Calculations on an O atom (bonded to 1 Ga and 2 Zn; 3.55 Å from the defect) at interstitial H (charge +1; as a hydroxyl; nearest metals Ga at 2.3 Å, Zn at 2.6 Å, Zn at 2.9 Å, Zn at 3.6 Å and Zn at 3.6 Å) in low-density a-InGaZnO4 (ρ = 5.53 g/cm³) with HSE06 on r2SCAN geometries (remark: such values missed their lab check; a learned potential made the glass; includes a lasting rearrangement of the glass) yield a ¹⁷O C_Q of 5.48 MHz.